SrCa3F8 in Pm-3m, +3% uniaxial strain along [111] | GW (G₀W₀@PBE) | calculated min. direct gap 10.41 eV
Al1 Cu1 Pt2 in #123, +3.6% uniaxial strain along [001] | MACE-MPA-0 (machine-learned potential) (remark: without LO-TO splitting) | highest optical phonon frequency at Γ 233 cm^-1
HfSn3S8 in R-3m | r²SCAN (remark: without LO-TO splitting) | highest optical phonon frequency at Γ 337 cm^-1
rutile GeO2 in P42/mnm, at 9 GPa | GW (G₀W₀@PBE) | calculated min. direct gap 4.238 eV; vs lab value: GeO2 (rutile, P42/mnm) at ambient pressure: band gap 4.68 eV